Simulation summary

r2SCAN + Landauer transport predicts that the Si-doped Σ9 (114)[1-10] symmetric tilt grain boundary in fcc Rh (on Rh sites, solute coverage 3.26 atoms/nm²) (remark: this method missed its lab check on pure metals' clean boundaries; may not be converged) has an additional specific resistance due to the solute of 0.051 fΩ m², an AR of 0.460 fΩ m², a 1 − T̄ (T̄ = mean electron transmission probability) of 52.2 % and a Landauer–Büttiker conductance per unit area of 1.133 ×10¹⁵ S/m². LAK + Landauer transport predicts that P at the (114)[1-10] Σ9 STGB of bcc W (interstitial, 4.69 solute atoms/nm²) (remark: the same calculation in r2SCAN missed its lab check on pure metals' clean boundaries; the solute changed the boundary's structure; may not be converged) has an additional specific resistance due to the solute of 0.67 fΩ m², an AR of 2.21 fΩ m², a 1 − T̄ (T̄ = mean electron transmission probability) of 62.9 % and a Landauer–Büttiker conductance per unit area of 0.2841 ×10¹⁵ S/m². PBEsol + Landauer transport predicts that O at the Σ9 (114)[1-10] symmetric tilt grain boundary in fcc Ir (substituting for Ir, 0.8 solute atoms per nm²) (remark: the same calculation in r2SCAN missed its lab check on pure metals' clean boundaries; a lower structure may exist; may not be converged) has an additional specific resistance due to the solute of 0.024 fΩ m², an AR of 0.568 fΩ m², a 1 − T̄ (T̄ = mean electron transmission probability) of 53.9 % and a Landauer–Büttiker conductance per unit area of 0.9498 ×10¹⁵ S/m². LAK + Landauer transport gives fcc Cu with W at its Σ27 (115)[1-10] symmetric tilt grain boundary (on Cu sites, solute coverage 1.0 atoms/nm²) (remark: the same calculation in r2SCAN missed its lab check on pure metals' clean boundaries; may depend on the cell's size; may not be converged; the boundary changed form in its last relaxation) an additional specific resistance due to the solute of 0.293 fΩ m², an AR of 0.417 fΩ m², a 1 − T̄ (T̄ = mean electron transmission probability) of 32.0 % and a Landauer–Büttiker conductance per unit area of 0.7656 ×10¹⁵ S/m².